SiGe in Pmma was studied in PET-MAD-S 1.6 (machine-learned potential), where its bulk modulus B0 equals 78 GPa.